{"compound": "NiNCl2", "space_group": "C2/m", "method": "r2SCAN+U+rVV10 shifted to the HSE06 gap", "direct absorption onset at α = 1 μm⁻¹ [eV]": 4.94, "theoretical excess of the optical onset over the energy gap [eV]": 0.72, "direct absorption onset at α = 10 μm⁻¹ [eV]": 4.96, "α_dir(589 nm) [per μm]": 0.00, "limiting efficiency of a 0.5-micrometre-thick solar cell based on the direct absorption spectrum [%]": 0.0}
{"compound": "CoAl2O4", "space_group": "P3m1", "method": "r2SCAN+U shifted to the HSE06 gap", "direct absorption onset at α = 1 μm⁻¹ [eV]": 4.79, "theoretical excess of the optical onset over the energy gap [eV]": 0.41, "direct absorption onset at α = 10 μm⁻¹ [eV]": 6.88, "α_dir(589 nm) [per μm]": 0.00, "limiting efficiency of a 0.5-micrometre-thick solar cell based on the direct absorption spectrum [%]": 0.0}